Calculated properties

MS-B86bl gives Sc2Zr2Ag (space group I4/mmm) an average DOS within approximately ±0.4 eV of the Fermi level of 1.199 states/eV per atom.

RPA@r2SCAN gives LiNa$_5$O$_6$ (space group R32) (remark: doubtful: it includes the strain energy of another functional's geometry) a formation energy per atom of -1.26 eV/atom.

PET-OMAD-S (machine-learned potential) predicts that the Ba$_5$Ca(010) surface (space group Amm2) (6.4 Å thick layer) (remark: doubtful: the cells may differ in a second way, such as a distortion that only some of them made, so their differences needn't come from the stated change) has a surface formation energy of 0.29 J m⁻².

MACE-MPA-0 (machine-learned potential) predicts that a neutral Al-on-Si antisite in Mg3Al2Si3O12 (space group Ia-3d) (80-atom cell, from the pure elements) has a formation energy E$_f$ of 0.72 eV.

hybrid DFT (HSE06) gives the AgInSn$_2$(110) surface (space group P4/mmm) (4.7 Å thick layer) (remark: doubtful: it includes the strain energy of another functional's geometry) a surface formation energy of 0.46 J m⁻².

LAK gives a two-dimensional structure of CdI2-type Br$_2$V (N = 2 layers) (remark: not the ground state) a CBM depth below vacuum of 2.82 eV.

PBEsol+D3(BJ) predicts that CuAgGeS3 (space group P1) (remark: doubtful: it includes the strain energy of another functional's geometry) has a formation energy per atom of -0.31 eV/atom.

DFT (r2SCAN) predicts that MnRuScSi$_2$ (space group I$\bar{4}$m2) has an aggregate shear-wave velocity V$_S$ of 3.721 km s⁻¹ and a Debye temperature (elastic) of 497.3 K.